DFT results

Task: estimate the ωB97M-V//ωB97X-D3(BJ) result for the gas-phase dissociation SiHFClBr⁺ → SiFClBr⁺ + H (remark: not checked against measurements).
Answer: ΔE_diss(0 K) 0.98 eV

Q: What does ωB97M-V//ωB97X-D3(BJ) give for the gas-phase dissociation SnCl3(OMe)⁻ → SnCl3 + OCH3⁻ (remark: not checked against measurements)?
A: The ΔE_diss(0 K) is 3.78 eV.

Task: estimate the ωB97M-V//ωB97X-D3(BJ) result for the gas-phase dissociation BCl3(NCMe)⁺ → BCl3⁺ + MeCN (NCMe: acetonitrile) (remark: not checked against measurements).
Answer: ΔE_diss(0 K) 2.16 eV

Task: estimate the ωB97M-V//ωB97X-D3(BJ) result for the gas-phase dissociation WO2(NMe2)2⁺ → WO(NMe2)2⁺ + O (remark: not checked against measurements).
Answer: ΔE_diss(0 K) 5.26 eV

Q: What does ωB97M-V//ωB97X-D3(BJ) give for the gas-phase dissociation HfCl3(NH2)⁺ → HfCl2(NH2) + Cl⁺ (remark: not checked against measurements)?
A: The ΔE_diss(0 K) is 8.42 eV.

Task: estimate the ωB97M-V//ωB97X-D3(BJ) result for OH neutral loss (SO(OH)⁻ → SO⁻, gas phase) (remark: not checked against measurements).
Answer: ΔE_diss(0 K) 2.81 eV

Q: What does ωB97M-V//ωB97X-D3(BJ) give for the gas-phase dissociation W(SiMe3)F5⁻ → W(SiMe3)F4⁻ + F (remark: not checked against measurements)?
A: The ΔE_diss(0 K) is 4.71 eV.

Q: What does ωB97M-V//ωB97X-D3(BJ) give for the unimolecular decomposition RuHF⁻ → H + RuF⁻ in vacuum (remark: not checked against measurements)?
A: The ΔE_diss(0 K) is 3.39 eV.

Task: estimate the ωB97M-V//ωB97X-D3(BJ) result for the unimolecular decomposition of the free WCl₂Br cation to Br + WCl₂⁺ (remark: not checked against measurements; a ground state's spin is unsure).
Answer: ΔE_diss(0 K) 3.56 eV

Task: estimate the ωB97M-V//ωB97X-D3(BJ) result for the gas-phase dissociation MgEt(OH)⁺ → MgEt⁺ + OH (remark: not checked against measurements).
Answer: ΔE_diss(0 K) 2.81 eV

Q: What does ωB97M-V//ωB97X-D3(BJ) give for the gas-phase dissociation Hf(NMe2)3(OiPr)⁺ → Hf(NMe2)2(OiPr) + NMe2⁺ (remark: not checked against measurements; a ground state's spin is unsure; the ion is taken intact, though it has a lower isomer)?
A: The ΔE_diss(0 K) is 5.95 eV.

Task: estimate the ωB97M-V//ωB97X-D3(BJ) result for the unimolecular decomposition ZrH₂Cl⁻ → H + ZrHCl⁻ in vacuum (remark: not checked against measurements; a ground state's spin is unsure).
Answer: ΔE_diss(0 K) 3.08 eV

Task: estimate the ωB97M-V//ωB97X-D3(BJ) result for the gas-phase dissociation PbI3⁻ → PbI2⁻ + I (remark: not checked against measurements).
Answer: ΔE_diss(0 K) 2.80 eV

Q: What does ωB97M-V//ωB97X-D3(BJ) give for the gas-phase dissociation Si(OMe)2(OiPr)⁺ → Si(OMe)(OiPr)⁺ + OCH3 (remark: not checked against measurements)?
A: The ΔE_diss(0 K) is 5.22 eV.

Q: What does ωB97M-V//ωB97X-D3(BJ) give for the dissociation of gaseous SiFI₃⁺ into SiI₃ and F⁺ (remark: not checked against measurements)?
A: The ΔE_diss(0 K) is 14.18 eV.

Q: What does ωB97M-V//ωB97X-D3(BJ) give for the unimolecular decomposition of the free S₂Cl₂ cation to Cl + SSCl⁺ (parent molecule: disulfur dichloride) (remark: not checked against measurements)?
A: The ΔE_diss(0 K) is 1.94 eV.